1. diamond cubic Si [Fd-3m], interstitial N next to interstitial O, net spin 0 μB at charge +1 and 1 μB at charge 0: DD-r²SCAN + one-dimensional multiphonon theory with HSE06 coupling (remark: one charge is never the lowest (negative U); one vibration describes it poorly; the carrier changes its orbital on the way; from an extrapolated curve; other routes probably dominate; such values missed their lab check badly, and real capture can be far faster) σn (direct multiphonon, 300 K, q = +1) 7.2e-15 cm²
2. zinc-blende CdTe [F-43m], Mo on Cd's site, net spin 3 μB at charge +1 and 4 μB at charge 0: HISS + one-dimensional multiphonon theory with HSE06 coupling (remark: from an extrapolated curve; such values missed their lab check badly, and real capture can be far faster) direct multiphonon hole capture cross-section at 300 K, charge state 0 2.1e-17 cm²
3. HfZrO4 [Pc], point defect Sr_Hf, N↑ − N↓ equivalent to 1 μB at q = -1 and 0 μB at q = -2: DD-r²SCAN + one-dimensional multiphonon theory with HSE06 coupling (remark: one charge is never the lowest (negative U); the host also self-traps holes; from an extrapolated curve; near or past the s-wave limit, so it only shows fast capture; such values missed their lab check badly, and real capture can be far faster) direct multiphonon hole capture cross-section at 300 K, charge state -2 1.6e-13 cm²
4. alpha-Al2O3, nearest-neighbor Ge_Al–V_O pair, N↑ − N↓ equivalent to 1 μB at q = -2 and 0 μB at q = -3: r²SCAN + one-dimensional multiphonon theory with HSE06 coupling (remark: the same atoms are lower as another defect; a lower electronic state was found; such values missed their lab check badly, and real capture can be far faster) σn (direct multiphonon, 300 K, q = -2) 4.8e-20 cm²
5. monoclinic HfO2 [P2_1/c], nearest-neighbor Ba_Hf–V_O pair, O site, CN = 3 (Hf), d_avg = 2.08 Å, M = 1 μB (q = -1), 0 μB (q = -2): DD-r²SCAN + one-dimensional multiphonon theory with HSE06 coupling (remark: depends on where the coupling is taken; such values missed their lab check badly, and real capture can be far faster) σn (direct multiphonon, 300 K, q = -1) 5.2e-19 cm²
6. wurtzite GaN [P6_3mc], nearest-neighbor Mg_Ga–V_N pair, N↑ − N↓ equivalent to 1 μB at q = +1 and 0 μB at q = 0: HISS + one-dimensional multiphonon theory with HSE06 coupling (remark: one charge is never the lowest (negative U); other routes probably dominate; such values missed their lab check badly, and real capture can be far faster) σn (direct multiphonon, 300 K, q = +1) 2.3e-21 cm²
7. wurtzite AlN, point defect Co_Al, N↑ − N↓ equivalent to 4 μB at q = 0 and 3 μB at q = -1: DD-r²SCAN + one-dimensional multiphonon theory with HSE06 coupling (remark: from an extrapolated curve; other routes probably dominate; depends on where the coupling is taken; such values missed their lab check badly, and real capture can be far faster) direct multiphonon hole capture cross-section at 300 K, charge state -1 1e-22 cm²
8. hexagonal La2O3, point defect Ni_La, total magnetic moment 2 μB for q = -1 and 1 μB for q = -2, metastable configuration at q = -1: r²SCAN + one-dimensional multiphonon theory with HSE06 coupling (remark: it has rearranged away from the named sites; such values missed their lab check badly, and real capture can be far faster) σn (direct multiphonon, 300 K, q = -1) 4.4e-18 cm²
9. rutile SnO2, point defect Y_Sn, N↑ − N↓ equivalent to 1 μB at q = 0 and 0 μB at q = -1: HISS + one-dimensional multiphonon theory with HSE06 coupling (remark: other routes probably dominate; such values missed their lab check badly, and real capture can be far faster) σn (direct multiphonon, 300 K, q = 0) 8.2e-24 cm²
10. wurtzite ZnO, point defect Mo_Zn, N↑ − N↓ equivalent to 1 μB at q = +3 and 2 μB at q = +2: HISS + one-dimensional multiphonon theory with HSE06 coupling (remark: other routes probably dominate; the repulsion is overstated; such values missed their lab check badly, and real capture can be far faster) direct multiphonon hole capture cross-section at 300 K, charge state +2 3.9e-23 cm²
11. 4H-SiC [P63mc], interstitial C next to interstitial H, net spin 0 μB at charge +1 and 1 μB at charge 0: DD-r²SCAN + one-dimensional multiphonon theory with HSE06 coupling (remark: depends on where the coupling is taken; such values missed their lab check badly, and real capture can be far faster) direct multiphonon hole capture cross-section at 300 K, charge state 0 2.3e-19 cm²
12. diamond-cubic Ge [Fd-3m], nearest-neighbor Ga_Ge–Ga_Ge pair, N↑ − N↓ equivalent to 1 μB at q = -1 and 0 μB at q = -2: HISS + one-dimensional multiphonon theory with HSE06 coupling (remark: the pair isn't bound at some charges; from an extrapolated curve; other routes probably dominate; such values missed their lab check badly, and real capture can be far faster) σn (direct multiphonon, 300 K, q = -1) 4.1e-20 cm²